Calculated properties

Crystal  Symmetry  Case  Functional  Remark  Result
MnS6Te2  C2/m  ultrathin sheet, layer number N = 1  HSEsol  -  net magnetization 0.33 μB/atom
(110) NbO4W surface  I4_1md  7.3 Å thick film  hybrid DFT (HSE06)  -  WF 4.83 eV
Ag3NO3Se  R3c  Br_O center, substitution level 1/12  DFT-LDA  doubtful: it includes the strain energy of another functional's geometry  energy of substitution 1.05 eV
AlAu2Ti  -  (110) thin film, ~9 Å thick, outermost Al replaced by Tl  TASK  -  calculated bandgap 0.00 eV
(110) Cu2TaZn3 surface  P4/mmm  8.0 Å thick film  DFT (r2SCAN)  -  nearest-neighbor distance averaged over all atoms 2.537 angstrom; distance between the top and bottom atomic planes of the slab 6.135 angstrom; shortest interatomic contact 2.483 angstrom
AlB2-type magnesium diboride  -  Ti_Mg center, substitution level 1/8  HSE12s  -  DOS within ~0.4 eV of E_F 0.180 states/eV per atom
BaRh2In  P63/mmc  -  DFT (PBEsol)  -  elastic stiffness c33 89.08 GPa; elastic stiffness c44 10.58 GPa; Poisson's ratio from the Hill-averaged bulk and shear moduli 0.327; longitudinal sound velocity v_l (polycrystalline) 3.699 km s⁻¹; isotropic aggregate V_S 1.876 km s⁻¹; Θ_D (elastic) 213.7 K
Ba2LaO6Ru  R-3  Y_La center, substitution level 1/4  hybrid DFT (HSE06)  not the ground state; doubtful: it includes the strain energy of another functional's geometry  energy of substitution -0.75 eV
(11-20) CsO2Tl surface  R-3m  7.1 Å thick film  DFT (PBEsol)  -  calculated bandgap 1.52 eV
(100) AgSnTe3Y surface  P2_1/m  8.5 Å thick film  hybrid DFT (HSE06)  -  IP 4.58 eV
Al2Cu4Ti3  P-3m1  -  DFT (PBEsol)  -  K_0 141 GPa
InSe3Y  P3m1  neutral V_Se center (next to 1 In), calculated in a cell of 35 atoms  DFT-LDA  -  calculated largest E_g near the Fermi energy 0.927 eV; calculated gap between the highest occupied and lowest unoccupied levels 0.927 eV